Simulation summary

Eu2HfZrP4 (P2/m) by PBEsol (remark: not the ground state; without LO-TO splitting) => ω_max(Γ) 329 cm^-1
ordered Zr0.5Hf0.5Ru (P4/mmm, #123) by r2SCAN => (ρλ)_ab 21.31 10⁻¹⁶ Ω m², ρ × λ parallel to the c axis 21.02 10⁻¹⁶ Ω m²
Y4AsP2Se (P2/m, #10), (001)-plane biaxial strain: +1.5% by BEEF-vdW => DOS near EF (about ±0.2 eV) 0.232 states/eV per atom, ΔE vs. the undeformed cell 4.842 meV atom⁻¹, average in-plane stress (σxx + σyy)/2 (tensile > 0) 2.179 GPa
TiTa4 (R-3m, #166), -3.6% biaxial (0001) strain at constant perpendicular cell length by PET-OMAD-S (machine-learned potential) => ΔE vs. the undeformed cell 51.71 meV atom⁻¹, average in-plane stress (σxx + σyy)/2 (tensile > 0) -14.35 GPa
CuHg2GaTe3S (Cm, #8) by HISS+SOC => mean atomic volume 28 A^3/atom
NbCo2B2 (I4/mmm, #139) by r2SCAN => electron-phonon resistivity at 300 K 13 uOhm cm
Ca3SnPb2Te6 (C2/m, #12) by PET-OMat-S (machine-learned potential) => shear modulus (VRH average) 21.66 GPa, VRH-averaged elastic modulus E 55.06 GPa, maximum zone-centre vibrational frequency of the computational cell 150.4 cm^-1, ΔH_mix relative to CaSnTe2 (P4/mmm) and CaPbTe2 (P4/mmm) -0.617 meV atom⁻¹, Poisson's ratio (Voigt–Reuss–Hill average) 0.271, polycrystalline longitudinal sound velocity 3.443 km/s
ordered TlCd0.5Zn0.5F3 (P4/mmm, #123), (001)-plane biaxial strain: +1.2% by PBEsol => ΔE vs. the undeformed cell 1.758 meV atom⁻¹, average in-plane stress (σxx + σyy)/2 (tensile > 0) 1.474 GPa
ordered KBr0.5Cl0.5 (P-6m2, #187) by AFQMC => cohesive energy of the solid 3.154 eV atom⁻¹
RhAgCu2 (Pmm2, #25) by mBEEF => DOS near EF (about ±0.2 eV) 0.767 states/eV per atom, average band velocity magnitude at EF 3.477 10⁵ m/s
ordered In0.25Ga0.25Al0.5Sb0.75As0.25 (Cm, #8) by BEEF-vdW => calculated min. direct gap 0.274 eV
ordered Ga0.5Al0.5N (R3m, #160), 4 GPa by PBEsol => mean atomic volume 11 A^3/atom
TiCoCuAl (Pmm2, #25) by r2SCAN => mean atomic volume 13 A^3/atom
CdZn3Te2Se2 (Pmm2) by LDA => maximum zone-centre vibrational frequency of the computational cell 217.4 cm^-1, harmonic mean of the directional hole effective masses 0.173 mₑ, ΔH_mix relative to CdZn3Se4 (Pmm2) and CdZn3Te4 (Pmm2) 18.85 meV atom⁻¹
Ca2Si3 (Immm, #71) by HSE06 => mean atomic volume 21 A^3/atom
Sc6NiRu2Ir3 (C2/m, #12), under uniaxial strain of +3% in the [010] direction, other dimensions fixed by PBEsol => minimum optical phonon frequency ω_min at the Γ point (imaginary modes negative) 99.67 cm^-1